Simulation summary

HISS predicts that a neutral Cu-on-Co antisite (next to 2 Ag, 4 Co and 6 Cu) in Co3Ag2Cu3 (space group Cm) (24-atom cell) has a density of states within about 0.4 eV of the Fermi level of 0.226 states/eV per atom, a spin polarisation near the Fermi level of -12.41 %, a net spin moment of the cell of 15.38 μB and a largest spin moment on one atom of 2.004 μB. r2SCAN gives a neutral C interstitial in Nb14WPt (space group Cmmm) (32-atom cell, from the pure elements) a formation energy of -0.60 eV. vdW-DF2 predicts that a (010)-oriented surface of Ti-Mo compound TiMo<sub>3</sub> (space group P2<sub>1</sub>/m, monoclinic) (d<sub>slab</sub> = 6.6 Å) has a work function of 4.83 eV. r2SCAN gives a (110)-oriented surface of Al<sub>3</sub>Cu<sub>2</sub>CoZrHf<sub>2</sub> (space group Amm2, orthorhombic) (d<sub>slab</sub> = 7.5 Å) a surface energy of 2.42 J/m². rev-vdW-DF2 predicts that a (010)-oriented surface of IrAsTe (space group Pca2<sub>1</sub>, orthorhombic) (d<sub>slab</sub> = 18.5 Å) (remark: doubtful: it includes the strain energy of another functional's geometry) has a surface energy of 1.11 J/m². HSEsol gives Ca2SnBi4 (space group I4/mmm) a density of states within about 0.4 eV of the Fermi level of 0.403 states/eV per atom. r²SCAN+SOC gives Zr<sub>5</sub>TiC<sub>6</sub> (zirconium titanium carbide) (space group C2/m, monoclinic) a density of states within about 0.4 eV of the Fermi level of 0.138 states/eV per atom. HSE06 predicts that the (10-10) surface of Sc4PtNi2Au (space group R-3m) (3.9 Å film) has a work function of 3.07 eV. PBEsol predicts that a (0001)-oriented surface of Rh-Co compound RhCo<sub>3</sub> (space group P6<sub>3</sub>/mmc, hexagonal) (d<sub>slab</sub> = 6.1 Å) has a surface energy of 2.45 J/m². r²SCAN+rVV10 predicts that vanadium replacing Al in WAlO<sub>4</sub> (tungsten aluminum oxide) (space group C2/m, monoclinic) (1-in-8 replacement) has a net spin moment of the cell of 2 μB and a largest spin moment on one atom of 1.572 μB. HSE06 predicts that P replacing N (6-fold site) in Sr<sub>2</sub>BN<sub>2</sub>F (space group Pnma, orthorhombic) (1-in-16 replacement) has a theoretical widest gap near the Fermi level of 3.533 eV and a theoretical gap between filled and empty levels of 3.533 eV. MACE-MPA-0 (machine-learned potential) predicts that Pd<sub>2</sub>Cs<sub>4</sub>Te<sub>3</sub>Se (space group Pm, monoclinic) has a bulk modulus of 19 GPa. r²SCAN+D3(BJ) predicts that Cr substituting for Sb (site 3 of 3) in SbTe (space group P-3m1) (1 in 18) (remark: doubtful: the moment doesn't fit the electron count, so bands are partly filled on this k-mesh) has a net spin moment of the cell of 3.222 μB and a largest spin moment on one atom of 3.706 μB. PBEsol gives a (010)-oriented surface of Fe<sub>2</sub>ScYCGe<sub>2</sub> (space group Cm, monoclinic) (d<sub>slab</sub> = 3.9 Å) a work function of 4.17 eV. r2SCAN predicts that S replacing N (6-fold site) in Ba<sub>2</sub>VN<sub>3</sub> (barium vanadium nitride) (space group Cmcm, orthorhombic) (1-in-18 replacement) (remark: doubtful: the moment doesn't fit the electron count, so bands are partly filled on this k-mesh) has a net spin moment of the cell of 0.834 μB and a largest spin moment on one atom of 0.197 μB. r2SCAN predicts that In<sub>2</sub>Ir<sub>2</sub>O<sub>7</sub> (indium iridium oxide) (space group Fd-3m, cubic) has a highest zone-centre vibration of the computed cell of 758.3 cm⁻¹, a Poisson's ratio (Hill average) of 0.310, a longitudinal speed of sound in a polycrystal of 5.954 km/s, a transverse speed of sound in a polycrystal of 3.127 km/s and an elastic Debye temperature of 462.5 K. HSE06 predicts that Hf replacing vanadium (site 1 of 4) in Zr-Ti-V compound ZrTi<sub>3</sub>V<sub>8</sub> (space group P3m1, trigonal) (1-in-24 replacement) has a density of states within about 0.4 eV of the Fermi level of 1.123 states/eV per atom. PBEsol predicts that a neutral Ta-on-Al antisite (site 1 of 2) in TaPt12Al3 (space group P4/mmm) (32-atom cell, from the pure elements) has a formation energy of -0.29 eV. PBEsol gives Pd<sub>2</sub>SrAs<sub>2</sub>P<sub>2</sub> (space group Immm, orthorhombic) a formation energy of -0.53 eV per atom. PBEsol gives Ga<sub>5</sub>AsNSb<sub>3</sub> (space group Cm, monoclinic) a theoretical band gap of 0.00 eV. r²SCAN+SOC predicts that the (11-20) surface of TaWMo2C4 (space group P3m1) (5.8 Å film) (remark: doubtful: it includes the strain energy of another functional's geometry) has a surface energy of 3.45 J/m². PBEsol gives Rh replacing Ir in Mg-Ir-Zn compound Mg<sub>4</sub>IrZn (space group I4/m, tetragonal) (1-in-10 replacement) a density of states within about 0.4 eV of the Fermi level of 0.432 states/eV per atom. WC gives As substituting for Sn in In2SnS (space group I-42d) (1 in 8) a theoretical gap between filled and empty levels of 0.000 eV. r2SCAN gives Sc2Zr3Ni2 (space group C2/m) a volume of 19.8 Å³ per atom.